AlGa₄In₃N₈ (space group #156), neutral vacant gallium site (site 4 of 4), supercell of 48 atoms | r2SCAN meta-GGA | mean outward shift of the defect site's first shell of neighbours 0.297 Å | largest shift of a host atom 0.333 Å
Al₃Ag₂Sr (space group #191), neutral interstitial xenon atom, supercell of 36 atoms | r2SCAN meta-GGA | density of states within about 0.4 eV of the Fermi level 0.281 states/eV per atom
MgSrS₂O₈ (space group #148), neutral vacant oxygen site (4-fold site), 48-atom supercell, referenced to the pure elements | MACE-MPA-0+D3(BJ) (machine-learned potential) | formation energy 3.16 eV
Cu₃MnTe₄ (space group #215), neutral antisite copper on the manganese sublattice, supercell of 32 atoms | r2SCAN meta-GGA (remark: doubtful) | net spin moment of the cell 8.773 μB
CrLiRbO₄ (space group #159), neutral vacant lithium site, supercell of 42 atoms | r2SCAN meta-GGA | mean outward shift of the defect site's first shell of neighbours 0.173 Å | largest shift of a host atom 0.194 Å
ZnCoIr₂, (100)-oriented slab, approx. thickness 9 Å, Ni instead of the outermost Co | optPBE-vdW | magnetic moment 0.10 μB per atom
HgCd₂S₂Se (space group #44), phosphorus dopant on a selenium site, 1/5 substitution | r2SCAN+D3(BJ) (remark: doubtful: the moment doesn't fit the electron count, so bands are partly filled on this k-mesh) | net spin moment of the cell 0.852 μB | largest spin moment on one atom 0.185 μB
NbHf₂ScO₈ (space group #82), neutral antisite scandium on the hafnium sublattice (8-fold site), supercell of 24 atoms | DFT-LDA (remark: doubtful: the moment doesn't fit the electron count, so bands are partly filled on this k-mesh) | calculated widest gap near the Fermi level 3.187 eV | calculated gap between filled and empty levels 0.000 eV
RuTiBa₂O₆ (space group #123), neutral oxygen interstitial, supercell of 30 atoms | r2SCAN meta-GGA | density of states within about 0.4 eV of the Fermi level 0.151 states/eV per atom | spin polarisation near the Fermi level -60.67 % | net spin moment of the cell 6.072 μB | largest spin moment on one atom 1.275 μB
HgPdLa (space group #189) | PET-OMAD-S (machine-learned potential) | volume 22.9 Å³ per atom
Zr3C, (11-20) film, about 8 Å thick, with Ti for the outermost Zr | DFT (PBEsol) | work function 3.44 eV
SnFrTe₃(001) slab (space group #2), slab thickness = 7.1 Å | optB86b-vdW (remark: doubtful: it includes the strain energy of another functional's geometry) | surface energy 0.28 J/m²
BiInTe (space group #62) | PBE0 | calculated widest gap near the Fermi level 1.441 eV | calculated gap between filled and empty levels 1.441 eV
Ga₅PtSc₃ (space group #189) | DFT (PBEsol) | volume 17.1 Å³ per atom
Zn₂NiSr₂P₃ (space group #194) | r2SCAN meta-GGA (remark: doubtful) | spin polarisation near the Fermi level -22.80 %
Ga₇Te₁₀ (space group #155), germanium dopant on a tellurium site (site 1 of 5), 1/20 substitution | AM05 | calculated widest gap near the Fermi level 0.600 eV | calculated gap between filled and empty levels 0.210 eV
PdCo₄Ti₅ (space group #123), zinc dopant on a cobalt site (13-fold site), 1/16 substitution | r2SCAN meta-GGA (remark: doubtful: the cell isn't fully relaxed) | density of states within about 0.4 eV of the Fermi level 0.788 states/eV per atom | spin polarisation near the Fermi level 38.84 % | net spin moment of the cell 13 μB | largest spin moment on one atom 1.477 μB
SnCsFBr₂(010) slab (space group #11), slab thickness = 8.7 Å | r2SCAN meta-GGA | surface energy 0.15 J/m²
Sn₃NbS₈, neutral vacant tin site (site 2 of 2) in a sheet, supercell of 36 atoms | r2SCAN+rVV10 | density of states within about 0.4 eV of the Fermi level 0.305 states/eV per atom
Al₃Ir₂La(110) slab (space group #63), slab thickness = 18.5 Å | r2SCAN+D3(BJ)-ATM | surface energy 1.85 J/m²
güggenite (Cu₂MgO₃), carbon dopant on an oxygen site (4-fold site), 1/24 substitution | SOGGA11 (remark: doubtful: it includes the strain energy of another functional's geometry) | substitution energy 4.90 eV
Mn₃Cu₉La₂P₇ (space group #174), tellurium dopant on a phosphorus site (next to 3 Cu and 6 Mn), 1/14 substitution | DFT (PBEsol) (remark: not the ground state) | substitution energy 1.51 eV
Hf₄ON₄ (space group #87) | r2SCAN meta-GGA | density 11.85 g/cm³ | mean distance to the nearest neighbour 2.187 Å | lattice constant a 7.053 Å | lattice constant c 4.430 Å | mean distance from O to its 4 nearest neighbours 2.252 Å | mean distance from N to its 4 nearest neighbours 2.202 Å
HfO₂(110) slab (space group #12), slab thickness = 8.9 Å | r2SCAN meta-GGA | electron affinity 2.32 eV; vs measured: HfO2 (phase not stated): electron affinity 2.5 eV
Cu2ZnGeTe4 (space group I-42m), Zr substituting for Zn, 1 in 4 | HSE06 hybrid DFT (remark: doubtful: a missing or small moment may come from starting with too little spin, or none) | net spin moment of the cell 0.020 μB | largest spin moment on one atom 0.003 μB
Sn₄Ge₆S₂Te₇Se (space group #6) | optB86b-vdW | formation energy -0.26 eV per atom
Sc₂LaNO₂ (space group #164) | r2SCAN meta-GGA | lattice constant a 3.238 Å | lattice constant c 8.526 Å
Ti₂HfTe₆ (space group #162) | rev-vdW-DF2 | density of states within about 0.2 eV of the Fermi level 0.463 states/eV per atom
PbInPt₂Ba₂Ge₄ (space group #99) | r2SCAN meta-GGA | lattice constant a 4.721 Å | lattice constant c 10.74 Å | density 8.856 g/cm³ | mean distance to the nearest neighbour 2.783 Å | mean distance from Pb to its 5 nearest neighbours 2.890 Å
CaP₄(010) slab (space group #14), slab thickness = 5.2 Å | HSE06 hybrid DFT | calculated smallest direct gap 1.126 eV
Hf₂ScCaN₄(110) slab (space group #74), slab thickness = 9.1 Å | r2SCAN meta-GGA | mean distance to the nearest neighbour 2.190 Å | distance between the film's outermost nuclei 7.332 Å | shortest distance between two atoms 2.062 Å
Ga₂In (space group #227), tin dopant on a gallium site, 1/16 substitution | optB88-vdW (remark: doubtful: it includes the strain energy of another functional's geometry) | substitution energy -0.02 eV